## hexagonal B2 Zr1 (space group P6/mmm), diffusion of interstitial tungsten
HSE06 on r2SCAN geometries results
remark: not checked against measurements; a lower path may be missing; a hybrid on so coarse a k-mesh is unreliable in a metal
migration barrier (within the (001) plane): 2.31 eV

## AlMe2Cl adsorbed on α-quartz SiO2(0001) with 9.7 geminal silanols per nm², not dissociated, surface concentration 0.70E14 cm-2
CCSD(T)-corrected RPA+rSE//r2SCAN+rVV10 results
remark: not checked against measurements; counts from the monomer, though the vapour can be largely dimers
adsorption energy (negative if bound): -1.19 eV

## wurtzite GaN (space group P63mc), interstitial O, charge -1, spin 1/2, about Cs symmetry, nucleus: N with 4 Ga at 1.91 to 2.00 Å, 2.55 Å from the atom with the most spin
r2SCAN on HSE06 geometries results
remark: this charge is never the stable one
quadrupole coupling eQVzz/h of ¹⁴N: -0.53 MHz
net spin on the atom (in its Voronoi cell): 0.096 electrons

## reaction cyclo[C(CH2CH3)(O)CHCHCHCHCH]* → PhEt* + O* on Mo(321), PhEt: ethylbenzene
rev-vdW-DF2 results
remark: not checked against measurements
reaction energy (each species adsorbed separately): -1.53 eV

## orthorhombic Si2 Ti1(001) surface (space group Fddd), axes: 4.8 × 8.3 × 8.5 Å
r2SCAN+rVV10//rev-vdW-DF2 results
remark: not checked against measurements
surface energy: 2.2 J/m2

## Si at the Σ5 (310)[001] symmetric tilt grain boundary in fcc Cu, substituting for Cu, 2.47 solute atoms per nm²
DFT (r2SCAN) results
shortest Si-Cu distance: 2.38 Å
Bader charge of the Si solute: 0.10 e
expansion normal to the boundary, relative to the clean one: 0.00 Å

## gaseous Ru(allyl)Cl(CO)2⁻, doublet, anion of: (allyl)dicarbonylchlororuthenium
ωB97X-D3(BJ) results
Hirshfeld charge on the Ru atom: 0.24 e
Hirshfeld charge on the allyl ligand: -0.35 e
Hirshfeld charge on the Cl atom: -0.47 e
least positive Hirshfeld charge on one carbonyl ligand: -0.24 e
most positive Hirshfeld charge on one carbonyl ligand: -0.19 e
Hirshfeld spin population on the Ru atom: 0.71

## amorphous InGaZnO4 of low density (4.75 g/cm³), O atom (bonded to 2 In, 1 Ga and 1 Zn; 3.80 Å from the defect) at an O vacancy holding one H (charge +1; as H on metal; the missing O was bonded to 2 In and 1 Ga; nearest metals Ga at 1.9 Å, In at 2.4 Å, In at 2.9 Å, Zn at 3.3 Å and Zn at 4.0 Å)
DFT (r2SCAN) results
remark: not checked against measurements; a learned potential made the glass; without the cell's charged background, about 0.2 eV higher per unit of positive charge; with the core hole its sign may differ
initial-state O 1s binding-energy shift (relative to its element's mean in the defect-free film): 0.86 eV
initial-state O 1s binding-energy shift (relative to the same atom without the defect): 0.14 eV

## bare Ru(0001), reaction [C6H15O3Si]* + HfCp(NMe2)3 → NMe2* + [C6H15O3Si]Hf(C5H5)(NMe2)2* (HfCp(NMe2)3 = (cyclopentadienyl)tris(dimethylamido)hafnium) at a full inhibitor layer of trimethoxy(propyl)silane (bound by Si(nPr)(OMe)3 → SiC6H15O3* + ½ H2; 1.9 per nm²), 1.57 nm² cell
rev-vdW-DF2//r2SCAN+rVV10 results
remark: not checked against measurements
reaction energy (from the separated reactants to the adsorbed products): 0.75 eV

## reaction Al(N(CH3)2)2* + TiCpCl3* → Al(N(CH3)2)2Cl* + TiCpCl2* on Al-terminated γ-TiAl(110)
harmonic transition-state theory on RPBE//rev-vdW-DF2 results
remark: may include the slab's own magnetism; close to its periodic image, so may depend on the cell's size
log10 of the backward rate constant in s⁻¹ (300 °C, per site at unit coverages): 3.5

## [WO<sub>2</sub>(C<sub>2</sub>H<sub>4</sub>NO<sub>2</sub>)(OH)<sub>2</sub>]⁻(aq), distorted octahedral, singlet, ligand bound by 1 amine N and 1 carboxyl O; ligand, in any protonation state: glycinate
ωB97M-V/SMD//B3LYP-D4 with no outer waters results
HOMO energy: -10.035 eV
LUMO energy (may be a diffuse state): 0.864 eV
continuum solvation energy: -307.8 kJ/mol
dipole moment (about the center of mass): 8.59 D

## gas-phase dissociative electron attachment e⁻ + BMe2(SMe) → BMe(SMe) + CH3⁻
PBE0-D3(BJ)//ωB97X-D3(BJ) results
remark: not checked against measurements
thermochemical threshold energy at 0 K: 4.27 eV